Simulation summary

Q: What does HSE06 give for a nanosheet of Ge₃Sb₆SeS₂Te₉ (remark: doubtful: it includes the strain energy of another functional's geometry)?
A: The mixing energy relative to isostructural GeSb₂SeTe₃ and GeSb₂STe₃ sheets is 2.104 meV/atom.

Q: What does revTPSS give for a nanosheet of Ge₃Sb₆Se₂STe₉ (remark: doubtful: it includes the strain energy of another functional's geometry)?
A: The mixing energy relative to isostructural GeSb₂SeTe₃ and GeSb₂STe₃ sheets is 1.797 meV/atom.